Computed values

## amorphous InGaZnO4 (cooled at 270 K/ps), Ga atom (bonded to 5 O; to 4 O without the defect; 3.69 Å from the defect) at an O vacancy holding two H (charge 0; as two H on metals; the missing O was bonded to 1 In, 1 Ga and 2 Zn; nearest metals Ga at 1.9 Å, Zn at 2.1 Å, Zn at 3.1 Å, In at 3.3 Å and In at 3.4 Å)
LAK on r2SCAN geometries results
remark: such values missed their lab check; a learned potential made the glass; includes a lasting rearrangement of the glass
⁷¹Ga quadrupolar coupling constant C_Q: 11.4 MHz